Calculated properties

Calculations on wurtzite BAs (P63mc) with GFN1-xTB (tight binding) yield a C44 of 108.7 GPa.

Calculations on K2SrC2O6 (R-3m) with MACE-MPA-0 (machine-learned potential) yield a C44 of 13.31 GPa, a Poisson's ratio (Hill) of 0.286, a longitudinal wave velocity of the polycrystalline aggregate of 4.893 km s⁻¹, a transverse wave speed cT in a polycrystalline solid of 2.676 km s⁻¹ and a ΘD (elastic) of 355.0 K.

With SevenNet-0 (machine-learned potential), we obtain for Zr2NbO6 (P-3m1) a C44 of 112.3 GPa.

With SevenNet-l3i5 (machine-learned potential), we obtain for RbAg4In6 (P-6m2) a C44 of 9.08 GPa, a Poisson's ratio (Hill) of 0.410, a longitudinal wave velocity of the polycrystalline aggregate of 2.581 km s⁻¹, a transverse wave speed cT in a polycrystalline solid of 1.009 km s⁻¹ and a ΘD (elastic) of 115.8 K.